Computed values

GGA-PBEsol run on cubic RaCaScPO6 (space group #216) finished: polycrystalline shear modulus in the Voigt-Reuss-Hill approximation = 55.99 GPa, E_VRH = 152.0 GPa, C11 = 292.5 GPa, C12 = 120.3 GPa, C44 = 41.67 GPa
r²SCAN run on trigonal magnesium orthosilicate (space group #164), -1.5% uniaxial strain along [1-100] finished: median optical transition energy E_med = 13.29 eV, E_strain = 1.275 meV atom⁻¹, uniaxial stress σ (positive in tension) = -2.415 GPa
r²SCAN run on monoclinic Cd2Sn2SiO8 (space group #12) finished: smallest first-neighbour distance of tin = 1.970 angstrom, maximum distance from Sn to its first-shell neighbors = 2.274 angstrom
MS-B86bl run on Nb5Ir (space group Cmmm) finished: V/N = 17.0 Å³/atom
OFR2 run on tetragonal Ce2Se2BrCl (space group #115), +2% uniaxial strain along [001], other dimensions held finished: spin polarisation of the electronic states near the Fermi level = 99.90 %, highest spin magnetic moment among all atomic sites = 0.938 μ_B, E_strain = 3.302 meV atom⁻¹, uniaxial stress σ (positive in tension) = 2.577 GPa
PET-OMAD-S (machine-learned potential) run on orthorhombic molybdenum trisulfide (space group #74) finished: V/N = 18.5 Å³/atom
GGA-PBEsol run on trigonal ScInN2 (space group #156), -3.6% uniaxial strain along [0001], other dimensions held finished: electron band mass = 0.18 mₑ
EAM (force field) run on monoclinic Ti3Cu7 (space group #12) (remark: without LO-TO splitting) finished: highest Γ-point phonon frequency = 287 1/cm
HSE run on rhombohedral MgTi2Pt4Zn (space group #166) finished: calculated energy band gap = 0.00 eV
TPSS run on Pb2RuTaO6 (space group P4/mmm), at 5 GPa finished: DOS within ~0.2 eV of EF = 0.243 states/eV per atom, spin polarisation of the electronic states near the Fermi level = -70.18 %, highest spin magnetic moment among all atomic sites = 0.759 μ_B
r2SCAN+rVV10 run on monoclinic Ga4N2PSb (space group #8) finished: unit-cell parameter a = 11.91 angstrom, unit-cell parameter b = 3.608 angstrom, c-axis lattice parameter = 6.514 angstrom, theoretical density = 5.523 g/cm³, mean NN distance = 2.019 angstrom, β (conventional cell) = 99.12 °
r2SCAN+rVV10 run on MoO3-II (space group P21/m), +1.5% shear strain between [100] and [010] (remark: doubtful) finished: mh* (harmonic average over directions) = 1.704 mₑ
r²SCAN run on rhombohedral zirconium silicate (space group #166) finished: enthalpy of formation = -2.65 eV/atom; vs experiment: ZrSiO4 (zircon, I41/amd): formation enthalpy -2034.2 kJ/mol (298 K)
HSE03 run on monoclinic LiFeI4 (space group #10), spins alternating (010) planes finished: highest spin magnetic moment among all atomic sites = 3.881 μ_B
r2SCAN-L run on MgSnN2O8 (space group C2/m) finished: V/N = 10.3 Å³/atom
SCAN+rVV10 run on monoclinic MgHgTe2 (space group #15) finished: enthalpy of formation = -0.50 eV/atom